Relaxed structures from a DFT study of Mg on Si's site next to O on C's site in SiC (P63mc); 4H polytype

They can include metastable forms, forms that only their symmetry keeps from distorting, and reference structures, such as a clean host or a free molecule. Many lattices were held, and may come from another functional. Learned potentials proposed many of the starting structures, and made any amorphous part.

A supercell with the defect (47 C, 1 Mg, 1 O and 47 Si atoms, charge -1, net moment 1 μB), relaxed in r2SCAN:
96
Lattice="9.2337 5.3311 0 -9.2337 5.3311 0 0 5.3311 10.0772" pbc="T T T"
Si 4.618 2.671 0.002
Si 6.147 5.275 0.04
Si -1.537 7.97 0.005
Si 1.54 8.002 0.003
Si 0.012 10.606 0.041
C 1.541 2.663 1.89
C -6.16 5.331 1.888
C -3.078 5.325 1.886
C 0.001 5.325 1.886
C 3.083 5.331 1.889
C 6.157 5.325 1.901
C -4.615 7.996 1.892
C -1.538 7.989 1.895
C 1.539 7.995 1.892
C 4.617 7.994 1.889
C 0.001 10.655 1.901
C -1.538 2.644 2.027
Si -0.015 1.792 2.536
Si -4.615 4.437 2.515
Si -1.538 4.406 2.515
Si 1.539 4.438 2.515
Si 4.614 4.438 2.529
Si -6.16 7.108 2.518
Si -3.079 7.097 2.517
Si 0.004 7.096 2.518
Si 3.085 7.108 2.519
Si 6.174 7.123 2.535
Si -1.537 9.765 2.536
Si 1.545 9.769 2.53
C -1.538 4.443 4.418
C 1.543 4.439 4.408
C -6.156 7.104 4.412
C -3.088 7.115 4.406
C 0.013 7.115 4.408
C 3.081 7.104 4.412
C 6.14 7.099 4.432
C -4.619 9.771 4.419
C -1.537 9.778 4.417
C 1.544 9.772 4.42
C 4.615 9.769 4.407
C 0.019 12.43 4.433
Si -3.067 5.337 5.024
Si -0.009 5.337 5.025
Si 3.075 5.332 5.04
Si -7.693 7.996 5.042
Si -4.623 7.994 5.034
Si -1.538 7.985 5.044
Si 1.546 7.994 5.035
Si 4.617 7.996 5.042
Si 7.696 7.994 5.022
Si -3.081 10.666 5.044
Si 0.005 10.666 5.045
Si 3.083 10.663 5.04
C 0.041 5.308 6.924
C -4.625 7.992 6.914
C 1.547 7.992 6.914
C 4.614 8.002 6.929
C -1.539 8.063 6.948
C 6.115 10.638 6.923
C -6.155 10.665 6.933
C -3.081 10.676 6.918
C 0.004 10.676 6.918
C 3.077 10.665 6.932
C -1.539 13.332 6.926
C 1.542 13.334 6.93
Si -1.54 6.23 7.078
Si 1.539 6.227 7.56
Si -6.158 8.889 7.565
Si -3.114 8.915 7.579
Si 0.035 8.915 7.579
Si 3.079 8.889 7.565
Si 6.154 8.877 7.56
Si -1.539 11.548 7.555
Si -4.617 11.559 7.56
Si 1.539 11.559 7.56
Si 4.616 11.557 7.56
Si 0 14.21 7.56
C -3.235 8.965 9.388
C 0.157 8.964 9.388
C 1.486 6.228 9.457
C -6.188 8.893 9.458
C 3.11 8.894 9.458
C 6.171 8.876 9.458
C -1.538 11.543 9.45
C -4.639 11.582 9.455
C 1.562 11.582 9.456
C 4.671 11.559 9.457
C -0.014 14.208 9.458
O 7.695 11.285 9.652
Mg -1.539 7.956 10.011
Si -4.618 8.03 10.069
Si 1.542 8.03 10.069
Si -3.098 10.645 10.061
Si 0.022 10.646 10.061
Si -6.169 10.667 10.074
Si 3.094 10.667 10.075

A supercell with the defect (47 C, 1 Mg, 1 O and 47 Si atoms, charge -1, net moment 1 μB), relaxed in HSE06:
96
Lattice="9.2337 5.3311 0 -9.2337 5.3311 0 0 5.3311 10.0772" pbc="T T T"
Si 4.619 2.672 0.002
Si 6.149 5.274 0.041
Si -1.537 7.969 0.005
Si 1.539 8.002 0.003
Si 0.01 10.605 0.042
C 1.541 2.663 1.89
C -6.16 5.331 1.888
C -3.078 5.325 1.886
C 0.001 5.325 1.887
C 3.083 5.331 1.888
C 6.156 5.325 1.902
C -4.615 7.996 1.892
C -1.538 7.99 1.895
C 1.539 7.995 1.892
C 4.616 7.994 1.889
C 0.002 10.656 1.903
C -1.538 2.645 2.034
Si -0.013 1.792 2.538
Si -4.615 4.437 2.514
Si -1.538 4.407 2.517
Si 1.539 4.437 2.514
Si 4.614 4.438 2.529
Si -6.16 7.108 2.518
Si -3.079 7.097 2.518
Si 0.004 7.097 2.519
Si 3.085 7.108 2.519
Si 6.172 7.122 2.537
Si -1.537 9.766 2.535
Si 1.545 9.769 2.53
C -1.538 4.445 4.42
C 1.545 4.439 4.407
C -6.156 7.104 4.412
C -3.086 7.114 4.408
C 0.011 7.114 4.409
C 3.08 7.104 4.412
C 6.138 7.099 4.434
C -4.619 9.771 4.419
C -1.537 9.78 4.416
C 1.544 9.771 4.42
C 4.613 9.768 4.406
C 0.02 12.431 4.434
Si -3.071 5.335 5.023
Si -0.006 5.335 5.023
Si 3.075 5.331 5.04
Si -7.692 7.996 5.042
Si -4.622 7.993 5.034
Si -1.538 7.99 5.041
Si 1.546 7.993 5.034
Si 4.616 7.995 5.042
Si 7.696 7.994 5.02
Si -3.081 10.666 5.044
Si 0.006 10.666 5.044
Si 3.082 10.663 5.04
C 0.04 5.309 6.922
C -4.625 7.992 6.913
C 1.547 7.992 6.914
C 4.613 8.002 6.93
C -1.539 8.062 6.943
C 6.116 10.639 6.921
C -6.155 10.665 6.933
C -3.081 10.676 6.917
C 0.004 10.676 6.917
C 3.077 10.665 6.932
C -1.539 13.331 6.925
C 1.542 13.334 6.931
Si -1.54 6.23 7.089
Si 1.539 6.226 7.56
Si -6.158 8.889 7.565
Si -3.114 8.915 7.576
Si 0.035 8.915 7.576
Si 3.079 8.889 7.565
Si 6.154 8.877 7.559
Si -1.539 11.548 7.555
Si -4.617 11.558 7.56
Si 1.539 11.559 7.56
Si 4.616 11.557 7.56
Si 0 14.21 7.559
C -3.237 8.966 9.386
C 0.159 8.965 9.386
C 1.486 6.228 9.457
C -6.189 8.893 9.458
C 3.111 8.894 9.458
C 6.171 8.875 9.457
C -1.538 11.542 9.45
C -4.639 11.582 9.455
C 1.563 11.582 9.456
C 4.672 11.559 9.457
C -0.014 14.208 9.458
O 7.696 11.279 9.655
Mg -1.539 7.959 10.015
Si -4.62 8.029 10.068
Si 1.544 8.029 10.068
Si -3.099 10.647 10.06
Si 0.023 10.647 10.06
Si -6.17 10.667 10.073
Si 3.095 10.667 10.074

A supercell with the defect (47 C, 1 Mg, 1 O and 47 Si atoms, charge -1, net moment 1 μB), relaxed in PBEsol:
96
Lattice="9.2337 5.3311 0 -9.2337 5.3311 0 0 5.3311 10.0772" pbc="T T T"
Si 4.62 2.671 0.002
Si 6.138 5.273 0.034
Si -1.537 7.969 0.005
Si 1.539 8.002 0.002
Si 0.022 10.605 0.035
C 1.542 2.663 1.89
C -6.159 5.331 1.887
C -3.078 5.326 1.887
C 0 5.326 1.887
C 3.082 5.331 1.888
C 6.158 5.328 1.896
C -4.614 7.996 1.892
C -1.538 7.99 1.895
C 1.538 7.994 1.893
C 4.615 7.994 1.889
C 0 10.658 1.897
C -1.538 2.646 2.029
Si -0.012 1.792 2.536
Si -4.615 4.437 2.515
Si -1.538 4.41 2.518
Si 1.539 4.438 2.515
Si 4.615 4.439 2.527
Si -6.159 7.108 2.518
Si -3.078 7.097 2.52
Si 0.003 7.097 2.521
Si 3.083 7.108 2.519
Si 6.17 7.123 2.535
Si -1.537 9.767 2.533
Si 1.545 9.769 2.527
C -1.538 4.448 4.422
C 1.544 4.439 4.409
C -6.155 7.104 4.411
C -3.083 7.113 4.411
C 0.007 7.114 4.413
C 3.079 7.104 4.411
C 6.138 7.1 4.431
C -4.618 9.771 4.417
C -1.537 9.781 4.415
C 1.543 9.771 4.418
C 4.614 9.768 4.407
C 0.02 12.432 4.432
Si -3.072 5.336 5.026
Si -0.006 5.336 5.028
Si 3.076 5.332 5.04
Si -7.692 7.995 5.043
Si -4.622 7.993 5.034
Si -1.539 7.991 5.043
Si 1.545 7.993 5.035
Si 4.614 7.994 5.042
Si 7.695 7.994 5.019
Si -3.082 10.667 5.043
Si 0.006 10.667 5.043
Si 3.081 10.663 5.041
C 0.034 5.312 6.925
C -4.625 7.991 6.913
C 1.547 7.992 6.914
C 4.612 8.001 6.929
C -1.539 8.051 6.944
C 6.122 10.642 6.922
C -6.154 10.663 6.932
C -3.08 10.674 6.916
C 0.003 10.674 6.917
C 3.077 10.664 6.931
C -1.539 13.33 6.924
C 1.543 13.333 6.93
Si -1.541 6.227 7.186
Si 1.541 6.226 7.557
Si -6.158 8.888 7.566
Si -3.113 8.914 7.574
Si 0.033 8.914 7.575
Si 3.078 8.89 7.566
Si 6.152 8.876 7.557
Si -1.539 11.546 7.555
Si -4.616 11.557 7.558
Si 1.538 11.557 7.559
Si 4.613 11.556 7.557
Si 0.001 14.209 7.557
C -3.236 8.965 9.387
C 0.158 8.963 9.387
C 1.493 6.229 9.454
C -6.189 8.892 9.458
C 3.111 8.894 9.459
C 6.171 8.874 9.455
C -1.538 11.542 9.45
C -4.636 11.582 9.454
C 1.56 11.581 9.454
C 4.666 11.56 9.455
C -0.014 14.206 9.456
O 7.697 11.289 9.604
Mg -1.539 7.959 10.012
Si -4.622 8.028 10.07
Si 1.546 8.028 10.069
Si -3.097 10.648 10.061
Si 0.022 10.648 10.061
Si -6.166 10.667 10.072
Si 3.092 10.667 10.073

A supercell with the defect (47 C, 1 Mg, 1 O and 47 Si atoms, charge -1, net moment 1 μB), relaxed in RPBE:
96
Lattice="9.2337 5.3311 0 -9.2337 5.3311 0 0 5.3311 10.0772" pbc="T T T"
Si 4.62 2.671 0.003
Si 6.139 5.274 0.033
Si -1.537 7.969 0.006
Si 1.539 8.002 0.003
Si 0.02 10.605 0.035
C 1.542 2.663 1.89
C -6.159 5.331 1.887
C -3.078 5.326 1.887
C 0.001 5.326 1.887
C 3.082 5.331 1.888
C 6.159 5.328 1.896
C -4.614 7.996 1.892
C -1.538 7.99 1.896
C 1.538 7.995 1.893
C 4.616 7.994 1.889
C -0.001 10.658 1.897
C -1.538 2.646 2.026
Si -0.013 1.792 2.536
Si -4.615 4.437 2.516
Si -1.538 4.409 2.517
Si 1.539 4.438 2.516
Si 4.615 4.439 2.527
Si -6.159 7.108 2.519
Si -3.079 7.097 2.52
Si 0.003 7.097 2.521
Si 3.084 7.108 2.519
Si 6.172 7.123 2.535
Si -1.537 9.766 2.535
Si 1.545 9.769 2.528
C -1.538 4.446 4.421
C 1.543 4.44 4.409
C -6.155 7.104 4.411
C -3.085 7.114 4.41
C 0.01 7.114 4.412
C 3.08 7.104 4.411
C 6.139 7.099 4.431
C -4.618 9.771 4.417
C -1.537 9.778 4.417
C 1.543 9.772 4.418
C 4.614 9.769 4.408
C 0.02 12.431 4.431
Si -3.069 5.337 5.027
Si -0.008 5.337 5.028
Si 3.075 5.332 5.04
Si -7.692 7.995 5.042
Si -4.622 7.993 5.034
Si -1.539 7.987 5.047
Si 1.545 7.993 5.035
Si 4.615 7.995 5.042
Si 7.696 7.994 5.019
Si -3.081 10.666 5.043
Si 0.006 10.666 5.044
Si 3.082 10.663 5.04
C 0.039 5.309 6.927
C -4.625 7.991 6.913
C 1.547 7.992 6.914
C 4.613 8.001 6.929
C 6.117 10.639 6.926
C -6.154 10.664 6.933
C -3.08 10.675 6.917
C 0.004 10.675 6.917
C 3.076 10.664 6.932
C -1.539 13.33 6.924
C 1.543 13.333 6.93
C -1.539 8.057 6.952
Si -1.54 6.226 7.136
Si 1.542 6.226 7.559
Si -6.158 8.888 7.566
Si -3.114 8.915 7.577
Si 0.035 8.915 7.578
Si 3.079 8.89 7.566
Si 6.152 8.874 7.558
Si -1.539 11.546 7.555
Si -4.616 11.557 7.559
Si 1.538 11.557 7.559
Si 4.613 11.556 7.559
Si 0.001 14.207 7.558
C -3.236 8.965 9.389
C 0.158 8.964 9.389
C 1.492 6.23 9.455
C -6.189 8.893 9.458
C 3.111 8.894 9.459
C 6.171 8.873 9.456
C -1.538 11.541 9.451
C -4.637 11.582 9.455
C 1.561 11.582 9.455
C 4.667 11.561 9.456
C -0.014 14.206 9.456
O 7.696 11.292 9.6
Mg -1.539 7.962 10.01
Si -4.622 8.029 10.07
Si 1.546 8.029 10.07
Si -3.098 10.648 10.062
Si 0.022 10.649 10.062
Si -6.167 10.667 10.073
Si 3.092 10.667 10.074
